DFT results

A lead atom occupying a zinc lattice site in Zn$_{4}$SeS$_{3}$ (P$\bar{4}$3m) (atomically ordered alloy) was studied in r2SCAN with HSE06 band edges (remark: such peaks were too low in GaN), where its emission peak if radiative (electron capture at charge +1) equals 1.65 eV.
Within LAK ΔSCF on r2SCAN geometries, an In atom (with a share of the trapped electrons; neighbours O at 2.03, 2.13, 2.13, 2.30 and 2.40 Å; nearest metal In at 2.90 Å; 2.17 Å from the defect) at an O vacancy (charge 0; the missing O was bonded to 4 In; nearest metals In at 2.0 Å, In at 2.1 Å, In at 2.2 Å, In at 2.6 Å and Ga at 3.5 Å) in a-InGaZnO (In:Ga:Zn = 3:1:2) (remark: not checked against measurements; a learned potential made the glass; includes a lasting rearrangement of the glass) is found to have a core-level In 3d binding-energy shift (relative to its element's mean in the defect-free film) of -0.46 eV.